DFT results

Task: estimate the r2SCAN+rVV10 result for the reaction Y(MeCp)3 → C18H20Y* + H* (by C-H scission, with the H going to the surface's N; Y(MeCp)3 = tris(methylcyclopentadienyl)yttrium) on bare TiN(100) (1.16 nm² cell) (remark: this method missed its lab check on barriers).
Answer: reaction barrier from the adsorbed state 1.10 eV and TS energy relative to separated reactants -0.03 eV

Task: estimate the rev-vdW-DF2//r2SCAN+rVV10 result for the reaction O-H* + Y(MeCp)3 → O-Y(MeCp)2* + MeCpH (Y(MeCp)3 = tris(methylcyclopentadienyl)yttrium) at a full inhibitor layer of (dimethylamino)trimethylsilane (bound by SiMe3(NMe2) + H* → SiC3H9* + C2H7N; 2.5 per nm²), less one molecule per cell, on a-HfO2 slab with 6.7 surface OH per nm² (1.19 nm² cell) (remark: not checked against measurements; one patch of a glass that a learned potential made).
Answer: TS energy relative to separated reactants 0.42 eV, reaction barrier from the adsorbed state 1.29 eV, increase in TS energy caused by the inhibitor, relative to the uninhibited surface, each at its best site 1.24 eV, adsorbed-product state energy with respect to the isolated reactants -0.15 eV and ΔE_rxn (separated reactants → separated products) -0.72 eV

Task: estimate the transition-state theory on rev-vdW-DF2//r2SCAN+rVV10 result for the reaction Hf(NO3)4 → HfN4O12* (with its ring open) at a full inhibitor layer of aniline (bound by aniline → C6H6N* + ½ H2; 2.7 per nm²), less one molecule per cell, on clean tungsten (110) surface (1.48 nm² cell, gas at 10 Pa) (remark: not checked against measurements; an upper limit; other bonds change too; with estimated vibrations).
Answer: log10(net TOF / s⁻¹) at 150 °C, without competing reactions 4.1, log10(net TOF / s⁻¹) at 250 °C, without competing reactions 4.0 and log10(net TOF / s⁻¹) at 350 °C, without competing reactions 4.0

Task: estimate the transition-state theory on r2SCAN+rVV10 result for the reaction MoCl5 → MoCl5* (between the inhibitors) at a full inhibitor layer of butanethiol (bound by BuSH → C4H9S* + ½ H2; 5.9 per nm²), less one molecule per cell, on clean copper (100) surface (1.01 nm² cell, gas at 10 Pa) (remark: not checked against measurements; from a constrained structure, not a true saddle; the adsorbed precursor is ionized, so this holds only at about one per cell; the inhibitors move aside, over an unknown barrier; the product can fall back, so it assumes a further step that takes 1 s; the reference layer relaxed to a lower form; the top may be a constrained point on the way into the layer; with estimated vibrations).
Answer: log10(net TOF / s⁻¹) at 250 °C, without competing reactions 4.1, log10(net TOF / s⁻¹) at 400 °C, without competing reactions 4.1 and log10(net TOF / s⁻¹) at 550 °C, without competing reactions 3.0

Q: What does r2SCAN+rVV10 give for dicarbonyl(methylcyclopentadienyl)(nitrosyl)molybdenum adsorbed on a full inhibitor layer of aniline (bound by aniline → C6H6N* + ½ H2; 2.6 per nm²), less one molecule per cell, on clean molybdenum (110) surface (1.54 nm² cell) (remark: not checked against measurements; the adsorbed molecule has taken so much charge that it has all but reacted)?
A: The non-dissociative adsorption energy (negative if bound) is -6.34 eV.

Q: What does rev-vdW-DF2//r2SCAN+rVV10 give for tricarbonyl(trimethylenemethane)ruthenium adsorbed on a full inhibitor layer of benzenethiol (bound by PhSH → C6H5S* + ½ H2; 1.9 per nm²), less one molecule per cell, on clean ruthenium (0001) surface (1.57 nm² cell) (remark: not checked against measurements)?
A: The non-dissociative adsorption energy (negative if bound) is -3.14 eV.

Q: What does r2SCAN+rVV10 give for the reaction Mo(PhEt)2 → Mo(PhEt)* + PhEt (with further changes of bonds; Mo(PhEt)2 = bis(ethylbenzene)molybdenum) on dehydrated a-SiO2 (1.4 free OH nm⁻², strained and exposed Si) (1.45 nm² cell) (remark: this method missed its lab check on barriers; a lower path may exist; a spin crossing wasn't calculated; one patch of a glass that a learned potential made; other bonds change too; the path was followed in a higher electronic state; the saddle may be that of another motion; the slab has a lower form)?
A: The reaction barrier from the adsorbed state is 1.20 eV and the TS energy relative to separated reactants is 0.11 eV.

Q: What does r2SCAN+rVV10 give for MoCl5 adsorbed on a full inhibitor layer of butanal (bound by butanal → C4H7O* + ½ H2; 6.1 per nm²) on bare Co(0001) (1.47 nm² cell) (remark: the adsorbed precursor is ionized, so this holds only at about one per cell)?
A: The shortest distance from the molecule's Mo to an inhibitor's H is 2.81 Å, the z-position of the precursor Mo relative to the top heavy atom of the undisturbed layer is 3.0 Å and the net molecular charge in the adsorbed state (Bader partitioning) is -0.57 e.

Q: What does r2SCAN+rVV10 give for the reaction Ta(NMe2)5 → Ta(NMe2)4* + NMe2* (Ta(NMe2)5 = pentakis(dimethylamido)tantalum) at a full inhibitor layer of acetic acid (bound by AcOH → C2H3O2* + ½ H2; 5.2 per nm²) on distorted cubic TaN(100), bare (1.54 nm² cell) (remark: not checked against measurements; from a constrained structure, not a true saddle; its electronic state is in doubt; the ideal slab's distortion is peculiar to this cell)?
A: The TS energy relative to separated reactants is 3.72 eV, the reaction barrier from the adsorbed state is 4.32 eV and the increase in TS energy caused by the inhibitor, relative to the uninhibited surface, each at its best site is 6.45 eV.

Q: What does transition-state theory on HSE06-D3(BJ)//r2SCAN+rVV10 give for H2O adsorbed on a full inhibitor layer of butylphosphonic acid (bound by BuPO3H2 + OH* → PC4H10O3* + H2O; 3.4 per nm²) on amorphous MoO3 with 4.1 OH/nm² (model of the native oxide on Mo) (1.46 nm² cell) (remark: r2SCAN+rVV10 missed its lab check on layers' densities and losses; one patch of a glass that a learned potential made)?
A: The activation energy for molecular desorption from the Arrhenius equation at 250 °C is 0.31 eV, the base-10 logarithm of the rate constant for desorption of the intact molecule in s⁻¹ at 150 °C is 11.7, the base-10 logarithm of the rate constant for desorption of the intact molecule in s⁻¹ at 250 °C is 12.5 and the base-10 logarithm of the rate constant for desorption of the intact molecule in s⁻¹ at 350 °C is 12.9.

Q: What does transition-state theory on r2SCAN+rVV10 give for the reaction Mo(PhEt)(PhEt·H)* + H2 → MoH(PhEt)* + PhEt·H2 on a-Ta2O5 (4.7 OH/nm²) bearing O-Mo(PhEt)(PhEt·H)* formed by O-H* + Mo(PhEt)2 → O-Mo(PhEt)(PhEt·H)* (1.27 nm² cell, gas at 10 Pa) (remark: not checked against measurements; a lower path may exist; a structure isn't fully relaxed; one patch of a glass that a learned potential made; the precursor's own reaction is doubtful; the reference surface isn't in its lowest form; the saddle may be that of another motion; the slab has a lower form; the surface rearranged as it relaxed)?
A: The log10 of the backward rate constant (s⁻¹) at 250 °C is 10.0 and the log10 of the reactive sticking probability at 250 °C is -8.7.

Q: What does HSE06-D3(BJ)//r2SCAN+rVV10 give for the reaction Ru(tmm)(CO)3 → C7H5O3Ru* + H* (by C-H scission, and then H2O leaves to the gas; Ru(tmm)(CO)3 = tricarbonyl(trimethylenemethane)ruthenium) at a full inhibitor layer of butylphosphonic acid (bound by BuPO3H2 → PC4H10O3* + H*; 2.8 per nm²) on w-CoO(0001) with a bridging OH density of 5.7 × 10¹⁴ cm⁻² (Co native oxide model) (1.40 nm² cell) (remark: not checked against measurements)?
A: The adsorbed-product state energy with respect to the isolated reactants is 2.02 eV and the ΔE_rxn (separated reactants → separated products) is 2.78 eV.